Calculated properties

TcFe₅ (space group P-3m1, trigonal)
functional: DFT (r2SCAN)
G: 76 GPa
E-modulus: 202 GPa

BaCdOTe (space group P4/nmm, tetragonal)
functional: DFT (r2SCAN)
volume per atom: 28.3 Å3/atom

HfGeH (space group C2/m, monoclinic)
functional: DFT (r2SCAN)
mass density: 10.17 g/cm³
formation energy ΔE_cp relative to the most competing phases: -26 meV/atom
electronic density of states at the Fermi level N(E_F): 0.12 per eV per atom

Ba8Nb7O24 (space group P-3m1)
functional: DFT (r2SCAN)
transport spin polarisation P_t (negative for minority spin): 0.00 %
minimum plasma energy ħω_p over all directions: 0.04 eV
plasma frequency maximized over polarization directions: 2.46 eV
ρλ product: 62.8 10⁻¹⁶ Ω m²
ρ × λ (best axis): 41.9 10⁻¹⁶ Ω m²
root-mean-square Fermi speed ⟨v_F²⟩^(1/2): 4.88 10⁵ m/s

CsNaTiO₃ (space group Cmcm, orthorhombic)
functional: hybrid DFT (HSE06)
volume per atom: 15.9 Å3/atom

CaSO3 (space group R-3)
functional: DFT (r2SCAN)
maximum directional lattice thermal conductivity at room temperature from the Boltzmann transport equation with r2SCAN: 1.79 W/m·K

lead(IV) sulfide (space group P-3m1, trigonal)
functional: r2SCAN+rVV10
maximum directional lattice thermal conductivity at room temperature from the Boltzmann transport equation with r2SCAN: 5.51 W/m·K

NaSn₄Se₈ (space group R-3m, rhombohedral)
functional: r2SCAN+rVV10
G: 16 GPa
E-modulus: 40 GPa

Y2NiGe6 (space group Cmce), wavelength: 633, thickness: 10
functional: DFT (r2SCAN)
average 400–700 nm optical absorption per particle volume for a small spherical nanoparticle in water: 10.5 μm² per μm³
average 700–1350 nm optical absorption per particle volume for a small spherical nanoparticle in water: 3.23 μm² per μm³
average interband ε_2 from 800 to 2500 nm: 27.8

Ge₂SiS₆ (space group C2/c, monoclinic)
functional: r2SCAN+rVV10
G: 18 GPa
E-modulus: 44 GPa

wolframite indium tantalate, temperature: 300, mass of: Ta, mass: 92.9
functional: Boltzmann equation in r2SCAN, with Ta's mass set to 92.9
directionally averaged κ_L at room temperature from the r2SCAN phonon BTE with one element's mass altered: 12.25 W/m·K
largest principal value of the r2SCAN BTE lattice thermal conductivity tensor at room temperature with the mass of one element artificially altered: 15.21 W/m·K
minimum over directions of the lattice thermal conductivity κ_l at room temperature from r2SCAN Boltzmann transport with mass substitution on one element: 9.08 W/m·K
ratio of maximum to minimum directional lattice thermal conductivity at room temperature from the Boltzmann transport equation with r2SCAN and an altered atomic mass for one element: 1.67
isotopically pure average lattice thermal conductivity at room temperature (r2SCAN, BTE, one element's mass changed): 12.26 W/m·K
r²SCAN BTE mode-averaged phonon linewidth normalized by frequency at room temperature with mass substitution on one element: 1.45 %

CaLaNi (space group Cmcm)
functional: DFT (r2SCAN)
mass density: 4.47 g/cm³
formation energy ΔE_cp relative to the most competing phases: 1 meV/atom
cohesive energy: 3.73 eV atom⁻¹
electronic density of states at the Fermi level N(E_F): 0.86 per eV per atom